Computed values

1. freestanding (211)-oriented antipolar Pbca Hf₀.₅Zr₀.₅O₂ thin film with a thickness of 5 cation layers, cations ordered in alternating Hf and Zr planes, 3 HF added to each face of the 90 Å² surface cell, Miller indices for a 10.0 × 5.2 × 5.1 Å cell: LDA on r²SCAN+rVV10 geometries (remark: not checked against measurements; sensitive to the arrangement of H) magnitude of the difference between its faces' vacuum levels 0.66 eV